Simulation summary

SnSiGe₂ in R3m, (0001) in-plane biaxial strain of -3% by rev-vdW-DF2 => atomic volume 25 A^3/atom